Simulation summary

[ωB97M-V/SMD//B3LYP-D4] Si–C bond scission in Si(OH)3-CH3, a molecular model of low-k organosilicate glass, via acidic hydrolysis with H3O⁺ in water, no additional explicit waters, 1 M etchant, direct pathway without adduct formation (remark: this method missed its lab check; a structure keeps a stray imaginary mode; with so few waters the separated reactants lie too high, so the etchant seems too reactive): ΔE_elec of the reactant complex vs. separated reactants = -40.3 kJ mol⁻¹